monoclinic Sc8GaSn2 intermetallic (space group C2/m, No. 12) was studied in r²SCAN, where its Sn 5s orbital occupancy per atom equals 1.4, its DOS-weighted average of E − E_F over occupied Sn 5s states equals -8.00 eV, its Sn 5p orbital occupancy per atom equals 3.4 and its DOS-weighted average of E − E_F over occupied Sn 5p states equals -2.68 eV.
hexagonal NiPdP (nickel palladium phosphide) (space group P-62m, No. 189) was studied in r²SCAN, where its Ni 3d orbital occupancy per atom equals 8.8, its DOS-weighted average of E − E_F over occupied Ni 3d states equals -2.58 eV, its Pd 4d orbital occupancy per atom equals 9.1, its DOS-weighted average of E − E_F over occupied Pd 4d states equals -3.95 eV, its P 3p orbital occupancy per atom equals 3.7 and its DOS-weighted average of E − E_F over occupied P 3p states equals -5.67 eV.
Within r2SCAN+rVV10, Zr2Te3 (space group C2/c) is found to have a Zr 4d orbital occupancy per atom of 3.1, a DOS-weighted average of E − E_F over occupied Zr 4d states of -2.98 eV, a Te 5s orbital occupancy per atom of 1.7, a DOS-weighted average of E − E_F over occupied Te 5s states of -12.03 eV, a Te 5p orbital occupancy per atom of 4.4 and a DOS-weighted average of E − E_F over occupied Te 5p states of -3.70 eV.
rhombohedral F30SSr7Y6 (space group R-3, No. 148) was studied in r²SCAN, where its Y 4d orbital occupancy per atom equals 1.0, its normalized first moment of the occupied Y 4d projected density of states about the VBM equals -4.66 eV, its S 3p orbital occupancy per atom equals 4.9, its normalized first moment of the occupied S 3p projected density of states about the VBM equals -0.09 eV, its F 2p orbital occupancy per atom equals 5.7 and its normalized first moment of the occupied F 2p projected density of states about the VBM equals -3.97 eV.
Co4As3S5 (space group R3) was studied in r²SCAN, where its S 3p orbital occupancy per atom equals 4.4 and its DOS-weighted average of E − E_F over occupied S 3p states equals -5.30 eV.
Within r²SCAN, orthorhombic Ti4Zn3Sn intermetallic (space group Pmma, No. 51) is found to have a Sn 5p orbital occupancy per atom of 3.5 and a DOS-weighted average of E − E_F over occupied Sn 5p states of -3.54 eV.
Within r²SCAN, tetragonal FeNiZn2 intermetallic (space group P4/mmm, No. 123) is found to have a Fe 3d orbital occupancy per atom of 6.9, a DOS-weighted average of E − E_F over occupied Fe 3d states of -2.72 eV, a Ni 3d orbital occupancy per atom of 9.1, a DOS-weighted average of E − E_F over occupied Ni 3d states of -1.76 eV, a Zn 3d orbital occupancy per atom of 10 and a DOS-weighted average of E − E_F over occupied Zn 3d states of -7.53 eV.
rhombohedral Br2FrI (space group R-3m, No. 166) was studied in r2SCAN+rVV10, where its I 5p orbital occupancy per atom equals 4.9, its normalized first moment of the occupied I 5p projected density of states about the VBM equals -1.85 eV, its Br 4p orbital occupancy per atom equals 5.5 and its normalized first moment of the occupied Br 4p projected density of states about the VBM equals -1.72 eV.
Within r²SCAN, monoclinic ordered Zr0.5Ti0.5O2 (space group P21/c, No. 14) is found to have a Zr 4d orbital occupancy per atom of 1.7, a normalized first moment of the occupied Zr 4d projected density of states about the VBM of -3.65 eV, a Ti 3d orbital occupancy per atom of 1.9, a normalized first moment of the occupied Ti 3d projected density of states about the VBM of -3.41 eV, an O 2p orbital occupancy per atom of 4.9 and a normalized first moment of the occupied O 2p projected density of states about the VBM of -2.57 eV.
Within r2SCAN+rVV10, I-Cu2S4W (space group I-42m, No. 121) is found to have a Cu 3d orbital occupancy per atom of 9.6, a normalized first moment of the occupied Cu 3d projected density of states about the VBM of -2.47 eV, a W 5d orbital occupancy per atom of 4.8, a S 3p orbital occupancy per atom of 4.5 and a normalized first moment of the occupied S 3p projected density of states about the VBM of -3.36 eV.
orthorhombic La3Ga3Ge (lanthanum gallium germanide) (space group Imm2, No. 44) was studied in r²SCAN, where its La 5d orbital occupancy per atom equals 2.1, its DOS-weighted average of E − E_F over occupied La 5d states equals -1.56 eV, its La 4f orbital occupancy per atom equals 0.1, its DOS-weighted average of E − E_F over occupied La 4f states equals -1.28 eV, its Ga 4s orbital occupancy per atom equals 1.1 and its DOS-weighted average of E − E_F over occupied Ga 4s states equals -6.12 eV.
monoclinic ZnCoF5 (zinc cobalt fluoride) (space group P21/c, No. 14) was studied in r2SCAN+U, where its Zn 3d orbital occupancy per atom equals 9.9, its normalized first moment of the occupied Zn 3d projected density of states about the VBM equals -2.93 eV, its Co 3d orbital occupancy per atom equals 6.6, its normalized first moment of the occupied Co 3d projected density of states about the VBM equals -4.41 eV, its F 2p orbital occupancy per atom equals 5.7 and its normalized first moment of the occupied F 2p projected density of states about the VBM equals -2.43 eV.
Within r2SCAN+rVV10, cubic Rb2SnCl6 (rubidium tin chloride) (space group Fm-3m, No. 225) is found to have a Rb 4p orbital occupancy per atom of 6.0, a normalized first moment of the occupied Rb 4p projected density of states about the VBM of -8.45 eV, a Sn 5s orbital occupancy per atom of 1.0, a normalized first moment of the occupied Sn 5s projected density of states about the VBM of -7.62 eV, a Sn 5p orbital occupancy per atom of 1.8 and a Cl 3p orbital occupancy per atom of 5.5.
MgAg6In2 (space group P42/mnm) was studied in r²SCAN, where its Ag 4d orbital occupancy per atom equals 9.8, its DOS-weighted average of E − E_F over occupied Ag 4d states equals -5.19 eV, its In 5s orbital occupancy per atom equals 1.4, its DOS-weighted average of E − E_F over occupied In 5s states equals -6.09 eV, its In 5p orbital occupancy per atom equals 2.9 and its DOS-weighted average of E − E_F over occupied In 5p states equals -3.15 eV.
monoclinic Ag2TiV2S6 (silver titanium vanadium sulfide) (space group C2/m, No. 12) was studied in r²SCAN, where its Ag 4d orbital occupancy per atom equals 9.8, its normalized first moment of the occupied Ag 4d projected density of states about the VBM equals -4.12 eV, its Ti 3d orbital occupancy per atom equals 2.6, its normalized first moment of the occupied Ti 3d projected density of states about the VBM equals -3.50 eV, its V 3d orbital occupancy per atom equals 3.7 and its normalized first moment of the occupied V 3d projected density of states about the VBM equals -2.20 eV.
Within r²SCAN, Sr2Ir3PtAs4 (space group P-4m2) is found to have an Ir 5d orbital occupancy per atom of 8.1, a DOS-weighted average of E − E_F over occupied Ir 5d states of -3.00 eV, a Pt 5d orbital occupancy per atom of 8.9, a DOS-weighted average of E − E_F over occupied Pt 5d states of -3.70 eV, an As 4s orbital occupancy per atom of 1.7 and a DOS-weighted average of E − E_F over occupied As 4s states of -12.08 eV.
Sr2Rh2Br (space group P63/mmc) was studied in r2SCAN+rVV10, where its Rh 4d orbital occupancy per atom equals 8.5, its DOS-weighted average of E − E_F over occupied Rh 4d states equals -2.48 eV, its Br 4p orbital occupancy per atom equals 5.7 and its DOS-weighted average of E − E_F over occupied Br 4p states equals -5.51 eV.
Within r²SCAN, orthorhombic La3Al2Ge3 (lanthanum aluminum germanide) (space group Cmcm, No. 63) is found to have a La 5d orbital occupancy per atom of 2.2, a DOS-weighted average of E − E_F over occupied La 5d states of -2.10 eV, a La 4f orbital occupancy per atom of 0.1, a DOS-weighted average of E − E_F over occupied La 4f states of -1.68 eV, an Al 3p orbital occupancy per atom of 1.9 and a DOS-weighted average of E − E_F over occupied Al 3p states of -3.81 eV.
Within r²SCAN, rhombohedral La4ZnAl2 intermetallic (space group R-3m, No. 166) is found to have an Al 3p orbital occupancy per atom of 2.2 and a DOS-weighted average of E − E_F over occupied Al 3p states of -1.16 eV.
hexagonal Ca2Zn3Al6 intermetallic (space group P-62m, No. 189) was studied in r²SCAN, where its Zn 3d orbital occupancy per atom equals 9.9, its DOS-weighted average of E − E_F over occupied Zn 3d states equals -7.69 eV, its Al 3p orbital occupancy per atom equals 2.7 and its DOS-weighted average of E − E_F over occupied Al 3p states equals -3.08 eV.
kieserite (MgSO4·H2O) was studied in r²SCAN, where its H 1s orbital occupancy per atom equals 0.4, its normalized first moment of the occupied H 1s projected density of states about the VBM equals -7.34 eV, its S 3p orbital occupancy per atom equals 1.2, its normalized first moment of the occupied S 3p projected density of states about the VBM equals -6.11 eV, its O 2p orbital occupancy per atom equals 5.0 and its normalized first moment of the occupied O 2p projected density of states about the VBM equals -3.16 eV.
Within r²SCAN, tetragonal PdIn2Sn2 intermetallic (space group I41/amd, No. 141) is found to have a Pd 4d orbital occupancy per atom of 9.3, a DOS-weighted average of E − E_F over occupied Pd 4d states of -3.48 eV, an In 5s orbital occupancy per atom of 1.4, a DOS-weighted average of E − E_F over occupied In 5s states of -4.80 eV, an In 5p orbital occupancy per atom of 1.7 and a DOS-weighted average of E − E_F over occupied In 5p states of -3.93 eV.
orthorhombic Sc6MnZn5 intermetallic (space group Immm, No. 71) was studied in r²SCAN, where its Sc 3d orbital occupancy per atom equals 2.1, its DOS-weighted average of E − E_F over occupied Sc 3d states equals -1.52 eV, its Mn 3d orbital occupancy per atom equals 5.5, its DOS-weighted average of E − E_F over occupied Mn 3d states equals -3.46 eV, its Zn 3d orbital occupancy per atom equals 9.9 and its DOS-weighted average of E − E_F over occupied Zn 3d states equals -7.21 eV.
Ag3Au4In (space group I4/mmm) was studied in r²SCAN, where its In 5p orbital occupancy per atom equals 2.4 and its DOS-weighted average of E − E_F over occupied In 5p states equals -4.13 eV.